First-principles data

According to r2SCAN meta-GGA, (0001) cleavage through a layer of substitutional Ni on Ru sites in ruthenium metal [P6₃/mmc] (Ni coverage 3.95 atoms nm⁻² or 1 per 4 primitive 1×1 cells, no net cell charge, cleavage through a 2.13 Å interlayer gap) has a traction (at a rigid opening of 2.2 Å) of 7.17 GPa.
According to r2SCAN meta-GGA, cleavage fracture on (100) planes in SnCu₃ [Pmmn] (D0a structure, axes b < c < a, cut between atomic planes 1.35 Å apart, with Cu and Sn outermost on one side and Cu on the other) has a traction (at a rigid opening of 1.4 Å) of 10.2 GPa, a traction (at a rigid opening of 1.9 Å) of 6.06 GPa, a traction (at a rigid opening of 2.6 Å) of 2.29 GPa and a traction (at a rigid opening of 3.6 Å) of 0.64 GPa.
According to r2SCAN meta-GGA, cleavage fracture on (101) planes in titanium aluminide [P4/mmm] (CuAu-I type, split between planes spaced 1.42 Å apart, Ti and Al in the top layer of each half) (remark: r2SCAN probably overstates the clean faces' magnetism) has a traction (at a rigid opening of 1.05 Å) of 21.1 GPa, a traction (at a rigid opening of 1.4 Å) of 16.4 GPa, a traction (at a rigid opening of 1.9 Å) of 10.9 GPa, a traction (at a rigid opening of 2.6 Å) of 4.87 GPa and a traction (at a rigid opening of 3.6 Å) of 1.35 GPa.
According to r2SCAN meta-GGA, (001) cleavage through a layer of substitutional B on Si sites in molybdenum disilicide [I4/mmm] (C11b, B areal density 2.44 atoms/nm², i.e. 1 per 4 primitive cells of the cleavage plane, no net charge, cleavage between layers separated by 1.33 Å, symmetric Si termination) has a traction (at a rigid opening of 2.2 Å) of 5.33 GPa.
According to r2SCAN meta-GGA, cleavage on the (100) plane of NiGa [Pm-3m] (cut between atomic planes 1.44 Å apart, with Ga outermost on one side and Ni on the other) (remark: r2SCAN probably overstates the clean faces' magnetism) has a traction (at a rigid opening of 0.15 Å) of 11.7 GPa, a traction (at a rigid opening of 0.3 Å) of 18.3 GPa, a traction (at a rigid opening of 0.45 Å) of 22.3 GPa, a traction (at a rigid opening of 0.6 Å) of 24.0 GPa, a traction (at a rigid opening of 0.65 Å) of 24.1 GPa and a traction (at a rigid opening of 0.8 Å) of 23.6 GPa.
According to r2SCAN meta-GGA, cleavage fracture on (0001) planes in vanadium disilicide [P6₂22] (C40 crystal, both fracture surfaces (V+Si)-terminated, layer spacing 2.11 Å at the cleavage plane) (remark: r2SCAN probably overstates the clean faces' magnetism) has a traction (at a rigid opening of 1.05 Å) of 20.2 GPa, a traction (at a rigid opening of 1.4 Å) of 9.60 GPa, a traction (at a rigid opening of 1.9 Å) of 3.87 GPa, a traction (at a rigid opening of 2.6 Å) of 1.71 GPa and a traction (at a rigid opening of 3.6 Å) of 0.59 GPa.
According to r2SCAN meta-GGA, cleavage through a sheet of Re on Co sites in the (111) plane of CoSi2 [Fm-3m] (fluorite-type structure, 2.05 Re per nm² or 1 per 4 primitive cells of the plane, neutral cell, cut between atomic planes 1.53 Å apart, with Si outermost on both sides) has a traction (at a rigid opening of 0.25 Å) of 26.0 GPa, a traction (at a rigid opening of 0.45 Å) of 29.4 GPa, a traction (at a rigid opening of 0.65 Å) of 26.7 GPa, a traction (at a rigid opening of 0.9 Å) of 20.6 GPa, a traction (at a rigid opening of 1.4 Å) of 8.38 GPa and a traction (at a rigid opening of 2.2 Å) of 2.14 GPa.
At the r2SCAN meta-GGA level, brittle cleavage on a (110) plane containing an interstitial hydrogen layer in gallium(III) arsenide [F-43m] (4.4 H/nm² (1 per primitive 2D cell) in the cleavage plane, charge-neutral cell, interlayer spacing of 2.00 Å at the cut, both faces terminated by Ga and As) (remark: the guests' form in the crystal is probably only metastable) shows a traction (at a rigid opening of 0.25 Å) of 9.27 GPa, a traction (at a rigid opening of 0.45 Å) of 10.9 GPa, a traction (at a rigid opening of 0.65 Å) of 10.2 GPa, a traction (at a rigid opening of 0.9 Å) of 7.02 GPa, a traction (at a rigid opening of 1.4 Å) of 1.90 GPa and a traction (at a rigid opening of 2.2 Å) of 0.68 GPa.
At the r2SCAN meta-GGA level, (100) cleavage through a layer of substitutional W on Ti sites in titanium mononitride [Fm-3m] (2.79 W/nm² (1 per 4 in-plane primitive cells), charge-neutral cell, cleaved between planes 2.12 Å apart, Ti and N in the outermost layer of both faces) shows a traction (at a rigid opening of 2.2 Å) of 2.64 GPa.
At the r2SCAN meta-GGA level, cleavage on the (100) plane of BaSnO3 [Pm-3m] (cubic perovskite structure, cut between atomic planes 2.07 Å apart, with Ba and O outermost on one side and Sn and O on the other) shows a traction (at a rigid opening of 1.05 Å) of 11.6 GPa, a traction (at a rigid opening of 1.4 Å) of 7.49 GPa, a traction (at a rigid opening of 1.9 Å) of 3.97 GPa, a traction (at a rigid opening of 2.6 Å) of 1.60 GPa and a traction (at a rigid opening of 3.6 Å) of 0.33 GPa.
At the r2SCAN meta-GGA level, cleavage fracture on (001) planes in silicon dioxide [P4₂/mnm] (rutile-type, interlayer spacing 1.33 Å at the cleavage plane, Si and O in the top layer of each surface) shows a traction (at a rigid opening of 1.4 Å) of 29.4 GPa, a traction (at a rigid opening of 1.9 Å) of 12.9 GPa, a traction (at a rigid opening of 2.6 Å) of 4.03 GPa and a traction (at a rigid opening of 3.6 Å) of 0.78 GPa.
At the r2SCAN+rVV10 level, cleavage on the (0001) plane of HfSe2 [P-3m1] (1T polytype, cut between atomic planes 3.10 Å apart, with Se outermost on both sides) shows a traction (at a rigid opening of 1.05 Å) of 1.29 GPa, a traction (at a rigid opening of 1.4 Å) of 1.02 GPa, a traction (at a rigid opening of 1.9 Å) of 0.68 GPa, a traction (at a rigid opening of 2.6 Å) of 0.40 GPa and a traction (at a rigid opening of 3.6 Å) of 0.20 GPa.
At the r2SCAN meta-GGA level, cleavage fracture on (110) planes in scandium mononitride [Fm-3m] (cleaved between atomic layers 1.59 Å apart, each surface terminated by both Sc and N) shows a traction (at a rigid opening of 0.15 Å) of 21.4 GPa, a traction (at a rigid opening of 0.3 Å) of 34.1 GPa, a traction (at a rigid opening of 0.45 Å) of 40.3 GPa, a traction (at a rigid opening of 0.6 Å) of 42.0 GPa, a traction (at a rigid opening of 0.8 Å) of 40.0 GPa and a traction (at a rigid opening of 1.05 Å) of 34.2 GPa.
At the r2SCAN meta-GGA level, cleavage on the (10-10) plane of Sc [P63/mmc] (cut between atomic planes 1.92 Å apart) (remark: a lower, probably false magnetic state was set aside) shows a traction (at a rigid opening of 1.05 Å) of 12.1 GPa, a traction (at a rigid opening of 1.4 Å) of 10.9 GPa, a traction (at a rigid opening of 1.9 Å) of 8.12 GPa, a traction (at a rigid opening of 2.6 Å) of 4.57 GPa and a traction (at a rigid opening of 3.6 Å) of 1.58 GPa.
According to r2SCAN meta-GGA, cleavage fracture on (11-20) planes in titanium [P6₃/mmc] (interlayer spacing 1.47 Å at the cleavage plane) (remark: in r2SCAN the structure is unstable, or nearly so, even before it's strained; r2SCAN probably overstates the clean faces' magnetism) has a traction (at a rigid opening of 0.15 Å) of 9.79 GPa, a traction (at a rigid opening of 0.3 Å) of 15.5 GPa, a traction (at a rigid opening of 0.65 Å) of 20.9 GPa, a traction (at a rigid opening of 0.8 Å) of 19.1 GPa, a traction (at a rigid opening of 1.05 Å) of 18.7 GPa and a traction (at a rigid opening of 1.4 Å) of 15.9 GPa.
At the r2SCAN meta-GGA level, cleavage fracture on (110) planes in cerium(IV) oxide [Fm-3m] (fluorite phase, cleavage across a 1.92 Å interlayer gap, exposing cerium and oxygen on each face) shows a traction (at a rigid opening of 1.05 Å) of 14.9 GPa, a traction (at a rigid opening of 1.4 Å) of 10.4 GPa, a traction (at a rigid opening of 1.9 Å) of 5.67 GPa, a traction (at a rigid opening of 2.6 Å) of 2.29 GPa and a traction (at a rigid opening of 3.6 Å) of 0.54 GPa.